Computed values

crystal & system & method & remark & result \\
\hline
CH$_{2}$C* → CH$_{2}$* + C* on Mo(110) & - & RPBE//rev-vdW-DF2 & not checked against measurements & reaction energy relative to isolated adsorbed species, without coadsorbate interactions -0.03 eV \\
amorphous SiO$_{2}$ with 4.1×10¹⁴ OH/cm² & reaction [C4H12NSi]* + Ru(PhEt)(Et-chd) → [C4H12NSi]Ru(PhEt)* + Et-chd (Ru(PhEt)(Et-chd) = (1-ethyl-1,4-cyclohexadiene)(ethylbenzene)ruthenium) at a full inhibitor layer of bis(dimethylamino)dimethylsilane (bound by SiMe2(NMe2)2 + H* → SiC4H12N* + C2H7N; 2.1 per nm²), 1.45 nm² cell & rev-vdW-DF2//r²SCAN+rVV10 & not checked against measurements; one patch of a glass that a learned potential made; the separated products may be too high; the slab has a lower form & ΔE, separated reactants → separated products 2.17 eV \\
BH$_{3}$* → BH$_{2}$* + H* on Ru(0001) & - & RPBE//rev-vdW-DF2 & not checked against measurements & reaction energy relative to isolated adsorbed species, without coadsorbate interactions 0.12 eV \\
the reaction CH3CH* → CH2CH* + H* on N/Ti-terminated TiN(100) & - & rev-vdW-DF2 & not checked against measurements & reaction energy relative to isolated adsorbed species, without coadsorbate interactions 0.55 eV \\